rev-vdW-DF2 predicts that AlH2 adsorbed on the Al/Ru-terminated RuAl(110) surface has a closest Al(ads)–Ru(surf) contact of 2.44 Å, a minimum Al-Al bond length between adsorbate and surface of 2.88 Å, a closest H(ads)–Ru(surf) contact of 1.67 Å and a longest Al-H bond length in the adsorbate of 1.97 Å.